{"formula": "ZnAu2F8", "sg": "P4/mcc", "xc": "HSE06", "calculated least direct gap [eV]": 3.74, "calculated band gap with spin-orbit coupling [eV]": 3.69, "calculated least direct gap with spin-orbit coupling [eV]": 3.69}
{"formula": "ErYO2(OH)2", "sg": "Pm", "xc": "HSE06", "remark": "4f levels left out", "calculated least direct gap [eV]": 5.80}
{"formula": "C22H10N8PtS8", "sg": "P-1", "xc": "HSE06", "calculated least direct gap [eV]": 0.87, "calculated band gap with spin-orbit coupling [eV]": 0.86, "calculated least direct gap with spin-orbit coupling [eV]": 0.86}
{"formula": "C10H13NOS", "sg": "P-1", "xc": "HSE06", "calculated least direct gap [eV]": 4.02, "calculated band gap with spin-orbit coupling [eV]": 3.94}
{"formula": "K2BaUF8", "sg": "I-4m2", "xc": "HSE06", "calculated least direct gap [eV]": 3.46}
{"formula": "Nb3BrCl7", "sg": "Cm", "xc": "HSE06", "calculated least direct gap [eV]": 1.28}
{"formula": "K2NaLiO2", "sg": "Ibam", "xc": "HSE06", "calculated least direct gap [eV]": 4.35, "calculated band gap with spin-orbit coupling [eV]": 4.27}
{"formula": "CoFeF5", "sg": "Immm", "xc": "HSE06", "calculated least direct gap [eV]": 3.62}
{"formula": "InSbO4 (indium antimonate)", "sg": "P21/c", "xc": "r²SCAN", "calculated least direct gap [eV]": 1.91, "calculated band gap with spin-orbit coupling [eV]": 1.91}
{"formula": "C17H16Cl2N2", "sg": "P-1", "xc": "HSE06", "calculated least direct gap [eV]": 4.06, "calculated band gap with spin-orbit coupling [eV]": 3.99}
{"formula": "K2ReF8 (potassium octafluororhenate(VI))", "sg": "Pnma", "xc": "HSE06", "calculated least direct gap [eV]": 4.17}
{"formula": "KTlNiCl6", "sg": "P-31c", "xc": "HSE06", "calculated least direct gap [eV]": 3.53, "calculated band gap with spin-orbit coupling [eV]": 3.53}
{"formula": "Np2OCl8", "sg": "Immm", "xc": "HSE06", "calculated least direct gap [eV]": 2.84}
{"formula": "C24H22CuN4O8", "sg": "P-1", "xc": "HSE06", "calculated least direct gap [eV]": 3.93}
{"formula": "Pa3PuN7", "sg": "Cmcm", "xc": "HSE06", "calculated least direct gap [eV]": 1.70}
{"formula": "C17H10N4O5", "sg": "C2/c", "xc": "HSE06", "calculated least direct gap [eV]": 2.88, "calculated band gap with spin-orbit coupling [eV]": 2.86}
{"formula": "C5H4LiNO3S", "sg": "P-1", "xc": "HSE06", "calculated least direct gap [eV]": 5.22, "calculated band gap with spin-orbit coupling [eV]": 5.21}
{"formula": "Mg3CdPo4", "sg": "P-43m", "xc": "HSE06", "calculated least direct gap [eV]": 1.42, "calculated band gap with spin-orbit coupling [eV]": 0.61, "calculated least direct gap with spin-orbit coupling [eV]": 0.61}
{"formula": "Na2NpTi2S6", "sg": "C2/m", "xc": "HSE06", "calculated least direct gap [eV]": 1.47}
{"formula": "CdICl2", "sg": "P-1", "xc": "r2SCAN+rVV10", "calculated least direct gap [eV]": 0.80, "calculated band gap with spin-orbit coupling [eV]": 0.73}
{"formula": "NaB3SeO7", "sg": "P21/c", "xc": "HSE06", "calculated least direct gap [eV]": 6.12, "calculated band gap with spin-orbit coupling [eV]": 6.10}
{"formula": "K3EuF7", "sg": "Cm", "xc": "r²SCAN", "calculated least direct gap [eV]": 0.40}
{"formula": "Pa2O2Cl5", "sg": "Cmmm", "xc": "r2SCAN+rVV10", "calculated least direct gap [eV]": 0.11, "calculated band gap with spin-orbit coupling [eV]": 0.00}
{"formula": "Sr5Si2As6", "sg": "Pbam", "xc": "HSE06", "calculated least direct gap [eV]": 0.59, "calculated band gap with spin-orbit coupling [eV]": 0.56}